According to DFT-r2SCAN, an O atom (bonded to 2 In and 1 Ga at 1.84 to 2.16 Å) in a-InGaZnO4 (cooling rate 3 K/ps) (no defects, quench #2) (remark: such values missed their lab check; a learned potential made the glass) has a quadrupole coupling C_Q of ¹⁷O of 4.81 MHz and a field-gradient asymmetry η of 0.43.

At the DFT-r2SCAN level, an O atom (bonded to 3 Ga; 2.32 Å from the defect) at interstitial H (charge -1; as a hydroxyl; nearest metals In at 2.6 Å, Ga at 2.6 Å, In at 2.6 Å, Ga at 2.9 Å and Ga at 3.3 Å) in amorphous indium gallium zinc oxide with an atomic ratio of In:Ga:Zn = 1:2:1 (remark: such values missed their lab check; a learned potential made the glass; metals trap two of the electrons, and in HSE06 such forms are almost never as stable as charge +1; includes a lasting rearrangement of the glass) shows a quadrupole coupling C_Q of ¹⁷O of 5.97 MHz and a field-gradient asymmetry η of 0.11.

At the HSE06 on r2SCAN geometries level, an O atom (bonded to 1 In and 3 Zn; 2.52 Å from the defect) at interstitial H (charge -1; as H on metal; nearest metals Zn at 1.6 Å, Zn at 1.7 Å, In at 2.9 Å, In at 3.1 Å and Zn at 3.3 Å) in amorphous indium gallium zinc oxide with an atomic ratio of In:Ga:Zn = 2:1:3 (remark: such values missed their lab check; a learned potential made the glass; usually not the lowest form at this charge) shows a quadrupole coupling C_Q of ¹⁷O of -3.14 MHz.

According to DFT-r2SCAN, an O atom (bonded to 3 In and 1 Zn; 3.03 Å from the defect) at an O vacancy holding one H (charge +1; as H on metal; the missing O was bonded to 3 In and 1 Zn; nearest metals In at 1.9 Å, Zn at 2.0 Å, In at 2.5 Å, In at 3.1 Å and Zn at 3.5 Å) in amorphous indium gallium zinc oxide with an atomic ratio of In:Ga:Zn = 4:2:3 (remark: such values missed their lab check; a learned potential made the glass) has a quadrupole coupling C_Q of ¹⁷O of -3.51 MHz and a field-gradient asymmetry η of 0.71.

According to r2SCAN with semicore states, an O atom (bonded to 2 In and 2 Ga at 2.09 to 2.25 Å) in amorphous indium gallium zinc oxide with an atomic ratio of In:Ga:Zn = 2:2:1 (no defects, quench #7) (remark: such values missed their lab check; a learned potential made the glass) has a quadrupole coupling C_Q of ¹⁷O of 3.02 MHz.

According to LAK on r2SCAN geometries, an O atom (bonded to 3 In; 3.54 Å from the defect) at an O vacancy holding one H (charge +1; as H on metal; the missing O was bonded to 4 In; nearest metals In at 1.9 Å, In at 2.3 Å, In at 2.3 Å, In at 2.4 Å and In at 3.8 Å) in amorphous In-Ga-Zn oxide (In:Ga:Zn = 5:1:6) (remark: such values missed their lab check; a learned potential made the glass) has a quadrupole coupling C_Q of ¹⁷O of 2.98 MHz.

At the DFT-r2SCAN level, an O atom (bonded to 3 In and 1 Zn at 2.01 to 2.23 Å) in a-In-Zn-O (cation ratio In:Zn = 2:1) (no defects, quench #2) (remark: such values missed their lab check; a learned potential made the glass) shows a quadrupole coupling C_Q of ¹⁷O of -2.09 MHz and a field-gradient asymmetry η of 0.31.

At the LAK on r2SCAN geometries level, an O atom (bonded to 1 In, 1 Ga and 1 Zn; 2.92 Å from the defect) at an O vacancy holding one H (charge +1; as H on metal; the missing O was bonded to 3 In and 1 Zn; nearest metals Zn at 1.8 Å, In at 2.2 Å, In at 2.4 Å, In at 2.6 Å and In at 3.2 Å) in amorphous indium gallium zinc oxide with an atomic ratio of In:Ga:Zn = 2:1:2 (remark: such values missed their lab check; a learned potential made the glass) shows a quadrupole coupling C_Q of ¹⁷O of -3.27 MHz.